Calculated properties

We ran PBE+D3 on the BaSeS(0 1 0) surface (Cc, monoclinic) (film thickness 4.9 Å) and found that its electron affinity (EA) is 3.59 eV. When a substitutional tantalum impurity at the iridium site (Ta_{Ir}) in post-perovskite CaIrO3 (1 in every 6 substituted) is calculated with GGA-PBEsol, the lattice constant a is 3.134 Å, the lattice constant b is 9.803 Å, the unit-cell parameter c is 7.311 Å, the average distance from the dopant site to its 6 nearest neighbors is 1.995 Å and the relative change in volume per atom is 0.934 %.